First-principles data

At the RPBE level, S at a substitutional site ($\mathrm{S_{Ag}}$) in cubic silver (space group Fm$\bar{3}$m, cubic) (remark: not checked against measurements) shows a relative formation energy of S (most stable site = 0) of 0.00 eV. At the ωB97X-D3(BJ) level, gaseous YCl3(NCMe) (name: (acetonitrile)trichloroyttrium) shows a Hirshfeld partial charge on yttrium of 0.67 e, a Hirshfeld net atomic charge on each chlorine of -0.32 e and a Hirshfeld charge on the acetonitrile ligand of 0.29 e.